Simulation summary

reaction Ir(acac)(CO)2* → Ir(CH3C(O)CC(CH3)O)(CO)2* + H* on Ir(111) precovered with 7.4 O per nm², 1.61 nm² cell, acac: acetylacetonate by r²SCAN+rVV10//rev-vdW-DF2 (remark: the same calculation in rev-vdW-DF2 missed its lab check on clean surfaces' barriers) → barrier height from the adsorbed reactant to the transition state 1.10 eV, transition-state energy relative to the gas-phase reactant -0.91 eV, difference in gas-referenced transition-state energy between the covered and clean surfaces (covered − clean) 1.67 eV
the reaction HCl* → Cl* + H* on Co/Si-terminated CoSi2(110) by r²SCAN+rVV10//rev-vdW-DF2 (remark: the same calculation in rev-vdW-DF2 missed its lab check) → barrier height from the adsorbed reactant to the transition state 0.10 eV, transition-state energy relative to the gas-phase reactant -0.25 eV
SiH3* dissociation to SiH2* + H* at the (110) surface of tungsten by RPBE//rev-vdW-DF2 → barrier height from the adsorbed reactant to the transition state 0.04 eV
the reaction SiI3* → SiI2* + I* on Ni/Si-terminated NiSi(111) by r²SCAN+rVV10//rev-vdW-DF2 (remark: the same calculation in rev-vdW-DF2 missed its lab check) → barrier height from the adsorbed reactant to the transition state 0.05 eV
transfer of one chlorine atom from adsorbed MoO(NH)(OH)Cl2 to the Mo/N-terminated β-Mo2N(001) surface to leave adsorbed MoO(NH)(OH)Cl by optB88-vdW//rev-vdW-DF2 (remark: the same calculation in rev-vdW-DF2 missed its lab check) → barrier height from the adsorbed reactant to the transition state 0.05 eV
the reaction N2H4* → 2 NH2* on Mo(110) precovered with 8.9 Cl per nm², 1.12 nm² cell by r²SCAN+rVV10//rev-vdW-DF2 (remark: the same calculation in rev-vdW-DF2 missed its lab check on clean surfaces' barriers; the layer rearranges into a higher form than its reference, and a lower one may exist) → barrier height from the adsorbed reactant to the transition state 0.73 eV, ETS − E(separately adsorbed products) 2.40 eV, difference in gas-referenced transition-state energy between the covered and clean surfaces (covered − clean) 1.74 eV
elementary step SiHBr* → SiH* + Br* on the Si-terminated (210) surface of TiSi (cell with b < c < a) by RPBE//rev-vdW-DF2 → barrier height from the adsorbed reactant to the transition state 0.18 eV
the reaction CHCC* → CH* + C2* on Ru(0001) by r²SCAN+rVV10//rev-vdW-DF2 (remark: the same calculation in rev-vdW-DF2 missed its lab check) → barrier height from the adsorbed reactant to the transition state 1.02 eV
the reaction Al(dmap)I2* → AlI2* + dmap* on Al/Ni-terminated NiAl(110), dmap: 1-dimethylamino-2-propoxide by rev-vdW-DF2 (remark: this method missed its lab check; a bond is so stretched that an adsorbate may be little more than its pieces; the barrier may be far too high, as the path may not begin at the reactant's lowest pose; DFT didn't follow the whole path) → barrier height from the adsorbed reactant to the transition state 1.04 eV
cleavage of bromine from surface-bound SiBr3N(CH3)2, with SiBr2N(CH3)2 and Br both staying adsorbed, on TaSi2(10-12) terminated by silicon by rev-vdW-DF2 (remark: this method missed its lab check) → barrier height from the adsorbed reactant to the transition state 0.37 eV, transition-state energy relative to the gas-phase reactant -0.43 eV
the reaction CH3CNH* → CH2CNH* + H* on Rh(111) by r²SCAN+rVV10//rev-vdW-DF2 (remark: the same calculation in rev-vdW-DF2 missed its lab check; the slab's lower magnetic state isn't used) → barrier height from the adsorbed reactant to the transition state 0.78 eV
the reaction Al(N(CH3)2)F2* → Al(N(CH3)2)F* + F* on Al-terminated Al3Ti(110) by rev-vdW-DF2 (remark: this method missed its lab check) → barrier height from the adsorbed reactant to the transition state 0.63 eV, transition-state energy relative to the gas-phase reactant -1.87 eV
Al(C2H5)Cl* → AlCl* + C2H5* on Al/Rh-terminated RhAl(110) by rev-vdW-DF2 (remark: this method missed its lab check) → barrier height from the adsorbed reactant to the transition state 0.53 eV
reaction Al(dmap)(CH3)* → Al(dmap)* + CH3* on Al-terminated θ-CuAl2(001), dmap: 1-dimethylamino-2-propoxide by RPBE//rev-vdW-DF2 → barrier height from the adsorbed reactant to the transition state 0.69 eV
surface step SiHOH(ads) → SiOH(ads) + H(ads) on CsCl-structured RuSi(110) with mixed Ru/Si termination by RPBE//rev-vdW-DF2 → barrier height from the adsorbed reactant to the transition state 0.62 eV
CH3OH(a) → CH3(a) + OH(a) at the Al-terminated RuAl(100) surface by RPBE//rev-vdW-DF2 (remark: a structure isn't fully relaxed) → barrier height from the adsorbed reactant to the transition state 0.84 eV, transition-state energy relative to the gas-phase reactant 0.54 eV